Simulation summary

DFT (r2SCAN) predicts that trigonal KTlBiF$_6$(11$\bar{2}$0) surface (P31c) has a surface energy of 0.33 J/m2.
r²SCAN+D4 gives cubic Li$_2$CdGe(110) surface (Fm$\bar{3}$m) a surface energy of 0.65 J/m2.